crystal; symmetry; functional; near-Fermi-level density of states (DOS, window half-width ≈ 0.4 eV) [states/eV per atom]
HfMoS2Te2; P-6m2, no. 187; HLE17; 0.604